Calculated properties

LiZn2AlO4 (I-42m) was studied in hybrid DFT (HSE06), where its effective mass of electrons equals 0.35 m_e.